{"formula": "chalcopyrite zinc silicon diarsenide", "expt.": "a = 5.61, c = 10.88 Å (chalcopyrite, 298 K), density 4.7 g/cm³ (chalcopyrite)", "xc": "DFT (PBEsol)", "a-axis length [Å]": 5.594, "c-axis length [Å]": 10.93, "crystallographic density Dx [g/cm³]": 4.724, "mean nearest-neighbour distance [Å]": 2.387, "d_min(As–first shell) [Å]": 2.370, "longest As bond length in the first coordination shell [Å]": 2.438}
{"formula": "CuSi", "sg": "Immm", "case": "under 7.5 GPa pressure", "xc": "r2SCAN meta-GGA", "calculated band gap Eg [eV]": 0.0}
{"formula": "Pd3Si2", "sg": "P-3m1", "xc": "SCAN", "DOS near EF (about ±0.2 eV) [states/eV per atom]": 0.460}
{"formula": "CaMgGe3", "sg": "Pmn2_1", "xc": "PET-OMAD-S (machine-learned potential)", "cell volume per atom [Å³/atom]": 24}